DFT results

| Compound | Symmetry | Theory | Bulk elastic modulus [GPa] |
|---|---|---|---|
| Ba2Ag2S3O | Fmmm | MACE-MPA-0 (machine-learned potential) | 54 |
| Be2CdZnO4 | P3m1 | GAM | 124 |
| IrCu2Al | F-43m | MACE-MPA-0 (machine-learned potential) | 179 |
| TiAg3S4 | P-43m | DFT-PBEsol | 31 |
| WVPd4 | P4/mmm | DFT-PBEsol | 226 |
| Ag10CoNi | I4/mmm | PET-OMat-S (machine-learned potential) | 95 |
| ZrAgZn2 | F-43m | DFT-PBEsol | 119 |
| HgGeO3 | R-3c | DFT-PBEsol | 191 |
| Sn2TiO4 | P-3m1 | CAM-B3LYP | 77 |
| Ag3Au3O4 | R-3m | DFT-PBEsol | 60 |
| Ru5Pt | P-62m | DFT-PBEsol | 340 |
| Ti2AlSb3 | P-4m2 | DFT-PBEsol | 101 |
| Rb2CdF2Br2 | I4/mmm | BEEF-vdW | 20 |
| ScPt2Al | P63/mmc | DFT-PBEsol | 165 |
| Ti2RhAl5 | Cmmm | PET-MAD-S 1.6 (machine-learned potential) | 118 |
| CoNi2Cu | R-3m | PET-OMat-S (machine-learned potential) | 181 |
| Ti5Nb | P6/mmm | DFT-PBEsol | 129 |
| WAs2 | P-6m2 | MACE-MPA-0 (machine-learned potential) | 119 |
| Ti2CoRuPt2Al2 | C222 | DFT-PBEsol | 211 |
| Be2Si2BiSb3 | C2 | DFT-PBEsol | 59 |
| Ca2SbI | R-3m | PET-OMAD-S (machine-learned potential) | 27 |
| CaScCu2Si2 | P-3m1 | HSE12 | 79 |
| AgHgBiF6 | P3 | DFT-r2SCAN | 98 |
| Bi3SbSe6 | Pm | PET-MAD-S 1.6+D3(BJ) (machine-learned potential) | 35 |